- gaseous Ti(MeCp)I3, name: triiodo(methylcyclopentadienyl)titanium: ωB97M-V//ωB97X-D3(BJ) (remark: not checked against measurements; probably a little low, as the bonds to iodine come out too short) vertical electron affinity 2.39 eV
- quartz (SiO$_2$) (P3$_2$21, no. 154), O–H complex (O$_{i}$–H$_{i}$), spin-polarized, total moment 1 μB at charge state 0 and 0 μB at charge state -1, not the lowest-energy structure but a metastable one at charge state -1: HISS (remark: such values missed their lab check) full width at half maximum of the emission band at 0 K for electron capture at charge 0 0.71 eV, free-to-bound emission linewidth at 0 K (hole capture in charge state -1) 0.67 eV
- Si dangling-bond defect backed by Ge, O and Si, one each, near the interface of HfO$_2$/SiO$_2$ on Si$_{0.75}$Ge$_{0.25}$(001) strained to Si, 0.6 Å into the Si0.75Ge0.25 from interface 1, the upper (001) face of Si0.75Ge0.25 against SiO2, total charge 0, reaction: Si• + H2 → Si-H + H: LC-ωPBE (remark: one path at one site in one model; the released atom ends up bonded, not free; the same calculation in HSE06 missed its lab check) ΔE$_{IS}$ vs. DB⁰ + H$_2$(g) 0.14 eV, relative energy of the transition state (zero: separated neutral dangling bond and H$_2$ gas molecule) 1.29 eV, energy of the final state with respect to the neutral dangling bond plus free H$_2$ 0.16 eV, reaction energy referenced to isolated reactants, with the products fully separated 0.88 eV
- gas-phase dissociative electron attachment e⁻ + AlMe2Br → AlMeBr⁻ + CH3: PBE0-D3(BJ)//ωB97X-D3(BJ) (remark: not checked against measurements) thermodynamic threshold (T = 0 K) 1.84 eV
- neutral P atom interacting with a neutral Fe atom in vacuum, unrestricted formalism, lowest electronic state obtained: scalar-relativistic r2SCAN ⟨S²⟩ at 1.1 Å 0.75, ⟨S²⟩ at 1.2 Å 3.76, ⟨S²⟩ at 1.3 Å 0.76, ⟨S²⟩ at 1.4 Å 0.78, ⟨S²⟩ at 1.5 Å 0.81, ⟨S²⟩ at 1.6 Å 0.90
- hydrogen–oxygen-vacancy complex in the vicinity of the Si(001)–Si$_4$O$_5$N$_2$ interface, 0.3 Å into the a-Si$_4$O$_5$N$_2$ from interface 1: r2SCAN (remark: one site in one model; not checked against measurements) ΔE$_{rxn}$ for passivation (ref. molecular H$_2$, E$_F$ at Si midgap, neg. = exothermic) 0.31 eV
- amorphous Ga-Zn-O with Ga:Zn = 2:1, Zn atom (neighbours O at 1.93, 1.95 and 2.04 Å; H at 1.92 Å; nearest metal Zn at 2.95 Å; 1.92 Å from the defect) at an O vacancy holding one H (charge 0; as H on metal; the missing O was bonded to 2 Ga and 1 Zn; nearest metals Zn at 1.9 Å, Ga at 2.0 Å, Ga at 2.5 Å, Ga at 2.7 Å and Ga at 3.2 Å): HSE06 on r2SCAN geometries (remark: not checked against measurements; a learned potential made the glass; the isotropic part lacks core polarization; this form is never the stable one in HSE06) A$_{iso}$(⁶⁷Zn) 20.6 MHz, principal value of A(⁶⁷Zn) with the smallest magnitude 18.4 MHz, intermediate-magnitude ⁶⁷Zn A-tensor principal component 18.9 MHz, largest-magnitude principal component of the zinc-67 hyperfine interaction 24.4 MHz
- the reaction CH3NHCH2* → CH3NHCH* + H* on Si-terminated CoSi2(111): optB88-vdW//rev-vdW-DF2 (remark: the same calculation in rev-vdW-DF2 missed its lab check) energy barrier for the surface reaction from the adsorbed initial state 0.58 eV